DFT results

## Cs$_2$SnSe$_3$ (C2/m, No. 12)
r2SCAN+rVV10 results
theoretical direct band gap with SOC: 2.23 eV

## Mg$_2$CdSe$_3$ (Cc, No. 9), XPS Cd 3d signal, reference: cadmium, in space group 194
DFT-r2SCAN results
binding energy with respect to the top of the valence band: 403.96 eV
core-level shift (CLS): -1.24 eV
initial-state core-level shift: -2.42 eV
final-state contribution to the core-level shift: 1.18 eV

## Ba3Sc2Ge4O14 (C2)
DFT-r2SCAN results
highest polar LO phonon frequency: 849 1/cm

## Ag4TiTe4 (I-42m)
r2SCAN+rVV10 results
root-mean-square displacement of silver along the c axis at 298 K: 0.177 Å
u$_{rms}$ of Ag perpendicular to c at 298 K: 0.177 Å
root-mean-square displacement of titanium along the c axis at 298 K: 0.110 Å
u$_{rms}$ of Ti perpendicular to c at 298 K: 0.107 Å
root-mean-square displacement of tellurium along the c axis at 298 K: 0.154 Å
u$_{rms}$ of Te perpendicular to c at 298 K: 0.148 Å

## LiDyS$_2$ (R-3m, No. 166)
DFT-r2SCAN results
high-frequency dielectric constant ε$_∞$: 5.38
ionic permittivity: 13.4
refractive index: 2.32
birefringence: 0.209
reflectance R (hν < E$_g$): 0.158
electronic dipole polarizability: 11.5 Å³ per formula unit

## InGeTe$_3$ (P-31m, No. 162)
r2SCAN with spin–orbit coupling results
remark: The undoped crystal's own electrons and holes change the coefficient by 10 μV/K or more up to 10¹⁸ per cm³ at 600 K and up to 10¹⁹ at 900 K, and the second set's often at heavier doping and lower temperature too. Those values, of which some even have their sign reversed, hang on the gap, and on giving electrons and holes the same relaxation time. r2SCAN usually makes a gap too narrow. HSE06 gives these bands a gap of 0.78 eV
S (undoped, τ ∝ 1/DOS, 300 K): 472 μV K⁻¹
S (undoped, τ ∝ 1/DOS, 600 K): 170 μV K⁻¹
S (undoped, τ ∝ 1/DOS, 900 K): -7 μV K⁻¹

## olivine-type NaYGeO$_4$, mobile electrons
r2SCAN with spin–orbit coupling results
Seebeck coefficient at 300 K and a carrier concentration of 1e+18 cm⁻³: -392 μV K⁻¹
Seebeck coefficient at 300 K and a carrier concentration of 1e+19 cm⁻³: -203 μV K⁻¹
Seebeck coefficient at 300 K and a carrier concentration of 1e+20 cm⁻³: -63 μV K⁻¹

## ordered AgInTe$_{0.5}$Se$_{1.5}$ (C2, No. 5), mobile electrons
r2SCAN with spin–orbit coupling results
remark: The undoped crystal's own electrons and holes change the coefficient by 10 μV/K or more up to 10¹⁸ per cm³ at 900 K, and the second set's often at heavier doping and lower temperature too. Those values hang on the gap, and on giving electrons and holes the same relaxation time. r2SCAN usually makes a gap too narrow. HSE06 gives these bands a gap of 0.85 eV
Seebeck coefficient at 300 K and a carrier concentration of 1e+18 cm⁻³: -161 μV K⁻¹
Seebeck coefficient at 300 K and a carrier concentration of 1e+19 cm⁻³: -54 μV K⁻¹

## GaSiAsS (P3m1, No. 156)
r2SCAN+rVV10 results
remark: without LO-TO splitting
highest-frequency Γ mode without LO–TO splitting: 459 1/cm

## ordered Hf$_{0.25}$Zr$_{0.75}$O$_2$ (I-42m, No. 121)
DFT-r2SCAN results
highest polar LO phonon frequency: 740 1/cm

## Ag2HgGeO4 (Fmm2), holes
r2SCAN with spin–orbit coupling results
remark: The undoped crystal's own electrons and holes change the coefficient by 10 μV/K or more up to 10²¹ per cm³ at 300 K, up to 10²¹ at 600 K and up to 10²¹ at 900 K, and the second set's often at heavier doping and lower temperature too. Those values, of which some even have their sign reversed, hang on the overlap, and on giving electrons and holes the same relaxation time. r2SCAN can close a real gap. HSE06 gives these bands a gap of 0.81 eV
(S²σ/τ)_max at T = 300 K: 7.0 ×10¹⁰ W/(m K² s)
(S²σ/τ)_max at T = 600 K: 3.3 ×10¹⁰ W/(m K² s)
(S²σ/τ)_max at T = 900 K: 0.078 ×10¹⁰ W/(m K² s)

## MgInGaSe$_4$ (I-4, No. 82), 300 K
r2SCAN+rVV10 results
phononic part of the thermal conductivity: 5.3 W m-1 K-1
isotopically pure κ$_{ph}$: 5.4 W m-1 K-1
lattice thermal conductivity κ$_L$ for 100 nm grains: 2.9 W m-1 K-1
lattice contribution to the thermal diffusivity: 3.5 mm²/s
ρc_v: 1.48 MJ/(m³ K)
heat-capacity-weighted anharmonic linewidth (% of frequency): 0.91

## Ba2FeGe2O7 (P-421m), at 300 K
r2SCAN+U results
phononic part of the thermal conductivity: 1.4 W m-1 K-1
isotopically pure κ$_{ph}$: 1.4 W m-1 K-1
lattice thermal conductivity κ$_L$ for 100 nm grains: 1.1 W m-1 K-1
lattice contribution to the thermal diffusivity: 0.70 mm²/s
ρc_v: 1.97 MJ/(m³ K)
heat-capacity-weighted anharmonic linewidth (% of frequency): 4.6

## LaRh (Cmcm, No. 63)
DFT-r2SCAN results
plasma frequency along the a axis: 2.9 eV
plasma energy ħω_p in the b direction: 2.4 eV
plasma frequency ω$_p$ along c: 3.6 eV

## ordered CuIn$_{0.5}$Al$_{0.5}$Te$_2$ (I-4, No. 82)
r2SCAN+rVV10 results
rms atomic displacement of copper per Cartesian direction at 0 K: 0.052 Å
rms atomic displacement of indium per Cartesian direction at 0 K: 0.042 Å
rms atomic displacement of aluminum per Cartesian direction at 0 K: 0.054 Å
rms atomic displacement of tellurium per Cartesian direction at 0 K: 0.039 Å

## ordered Sn$_{0.5}$Ge$_{0.5}$Te (R3m, No. 160)
r2SCAN with spin–orbit coupling results
remark: The undoped crystal's own electrons and holes change the coefficient by 10 μV/K or more up to 10¹⁹ per cm³ at 300 K, up to 10²⁰ at 600 K and up to 10²⁰ at 900 K, and the second set's often at heavier doping and lower temperature too. Those values, of which some even have their sign reversed, hang on the overlap, and on giving electrons and holes the same relaxation time. r2SCAN can close a real gap. HSE06 gives these bands a gap of 0.05 eV
S (undoped, τ ∝ 1/DOS, 300 K): 28 μV K⁻¹
S (undoped, τ ∝ 1/DOS, 600 K): 24 μV K⁻¹
S (undoped, τ ∝ 1/DOS, 900 K): 12 μV K⁻¹

## Ba2HoSbO6 (Fm-3m)
DFT-r2SCAN results
static dielectric constant κ: 21.1

## Pt$_5$ZnAs (P4/mmm, No. 123)
DFT-r2SCAN results
percent change in lattice parameter a per 1% change in volume: 0.29
relative change in cell parameter c (%) for a relative volume change of 1%: 0.42

## ZnTiSiO$_5$ (Cc, No. 9)
DFT-r2SCAN results
conduction-band Fröhlich electron–phonon coupling constant: 3.91
e⁻ polaron binding energy: 330 meV
electron polaron effective mass: 6.1 m_e
effective LO phonon energy ħω_LO: 80 meV

## Rb3TiF7 (P4/mbm), electrons
r2SCAN with spin–orbit coupling results
remark: The electrons are so heavy that they may hop rather than move in bands, which the calculation assumes
Seebeck coefficient at 600 K and a carrier concentration of 1e+18 cm⁻³: -886 μV K⁻¹
Seebeck coefficient at 600 K and a carrier concentration of 1e+19 cm⁻³: -687 μV K⁻¹
Seebeck coefficient at 600 K and a carrier concentration of 1e+20 cm⁻³: -489 μV K⁻¹
Seebeck coefficient at 600 K and a carrier concentration of 1e+21 cm⁻³: -289 μV K⁻¹

## ordered Zr$_{0.5}$Ti$_{0.5}$Se$_2$ (P2/m, No. 10), p-type conduction
HSE06 with spin–orbit coupling results
Seebeck coefficient at 900 K and a carrier concentration of 1e+18 cm⁻³: 74 μV K⁻¹
Seebeck coefficient at 900 K and a carrier concentration of 1e+19 cm⁻³: 120 μV K⁻¹
Seebeck coefficient at 900 K and a carrier concentration of 1e+20 cm⁻³: 187 μV K⁻¹
Seebeck coefficient at 900 K and a carrier concentration of 1e+21 cm⁻³: 77 μV K⁻¹

## Ca2Ga2O5 (Ima2)
DFT-r2SCAN results
thermal pressure slope ∂P$_{th}$/∂T along a at 300 K: 5.7 MPa/K
thermal pressure slope ∂P$_{th}$/∂T along b at 300 K: 3.7 MPa/K
c-axis thermal pressure coefficient at 300 K: 3.8 MPa/K

## Ge$_5$Te$_6$ (R-3m, No. 166)
r2SCAN+rVV10 results
shortest Ge–Te distance: 2.78 Å

## Ba$_3$Ca$_3$As$_4$P$_2$ (P-62m, No. 189)
r2SCAN+rVV10 and r2SCAN results
remark: signs depend on the cell's orientation
piezoelectric charge coefficient d11: -6.4 pC/N